Calculated properties

According to r2SCAN meta-GGA, a Si dangling bond (backed by two Si and one O) near the interface of Al2O3 on Si(001) (0.6 Å into the Si from interface 1, the upper (001) face of Si against Al2O3, total charge 0, reaction: Si• + HCl → Si-Cl + H) (remark: one path at one site in one model; the released atom ends up bonded, not free; not checked against measurements) has an energy change from the isolated neutral dangling bond and gaseous HCl to the initial state of 1.03 eV and a reaction energy from isolated reactants to isolated products of 1.00 eV.